First-principles data

Hg$_{3}$P$_{2}$Cl$_{2}$ in P$\bar{1}$; rev-vdW-DF2; volume: 26.9 Å³ per atom
CoLa$_{2}$MgC in P4/mmm, P$_\text{C}$, sublattice concentration 1/6; DFT-PBEsol; density of states within about 0.4 eV of the Fermi level: 0.726 states/eV per atom
(0001) Al$_{2}$YbGe$_{2}$ surface in P$\bar{3}$m1, d$_{slab}$ = 13.5 Å; DFT-r2SCAN (remark: doubtful); density of states within about 0.2 eV of the Fermi level: 2.032 states/eV per atom
AgCu$_{2}$Ni$_{4}$Co$_{5}$ in Cm; BEEF-vdW (remark: doubtful: it includes the strain energy of another functional's geometry); energy of mixing from Co5Ni4Cu3 and Co5Ni4Ag3 in the Cm structure: 23.61 meV/atom
Pt in Fm-3m, Nb substituting for Pt, 3.7% Nb; DFT-PBEsol; density of states within about 0.4 eV of the Fermi level: 1.277 states/eV per atom
(001) low-temperature orthorhombic sodium cyanide surface in Pmmn, d$_{slab}$ = 14.6 Å; DFT-HSE06; ionization potential: 8.15 eV
BaHg2 in Imma, (110) surface, 6.5 Å film; BEEF-vdW; density of states within about 0.2 eV of the Fermi level: 0.923 states/eV per atom
(10$\bar{1}$0) SnRh$_{2}$Ba surface in P6$_{3}$/mmc, d$_{slab}$ = 7.9 Å; r2SCAN+SOC; calculated band gap: 0.00 eV
PtPd$_{3}$Co$_{8}$Ni$_{4}$ in P3m1; DFT-HSE06; net magnetic moment: 1.38 μB per atom
ZrHf$_{2}$S$_{4}$Se$_{2}$ in P3m1, S$_\text{i}^{0}$, 36-atom supercell, referenced to the pure elements; HSE06+D3(BJ) (remark: doubtful: it includes the strain energy of another functional's geometry); formation energy: 0.74 eV
Co$_{7}$Ti$_{6}$ in R$\bar{3}$m; MEAM (force field); elastic constant C44: 66.44 GPa; Poisson's ratio (Hill average): 0.289; longitudinal speed of sound in a polycrystal: 6.408 km/s; transverse speed of sound in a polycrystal: 3.490 km/s; elastic Debye temperature: 494.5 K
Ga$_{2}$Pt$_{4}$CdMg in Cmmm; DFT-r2SCAN; density: 14.21 g/cm³; mean distance to the nearest neighbour: 2.747 Å; lattice constant a: 5.768 Å; lattice constant b: 7.391 Å; lattice constant c: 5.793 Å; mean distance from Mg to its 12 nearest neighbours: 2.790 Å
Sc$_{8}$Ge$_{3}$BiTe$_{4}$ in R$\bar{3}$m, Al$_\text{Ge}$, sublattice concentration 1/6; DFT-PBEsol; density of states within about 0.4 eV of the Fermi level: 0.336 states/eV per atom
SrRh2As2 in I4/mmm, Sn substituting for As, 1 in 10; DFT-PBEsol; substitution energy: 0.52 eV
WMnFeAl in F-43m; DFT-r2SCAN (remark: without LO-TO splitting); highest zone-center phonon frequency: 364 cm⁻¹
Ni$_{4}$CoSc$_{5}$ in P4/mmm; DFT-PBEsol; lowest optical phonon at the zone centre (negative if imaginary): 63.67 cm⁻¹